When Cd replacing Si (Cd_Si) in β-Si₃N₄ (charge -1, spin 1/2, about Cs symmetry) is calculated with PBEsol on HSE06 geometries, the total net spin on cadmium atoms is 0.01 electrons, the total net spin on nitrogen atoms is 0.97 electrons and the total net spin on silicon atoms is 0.02 electrons.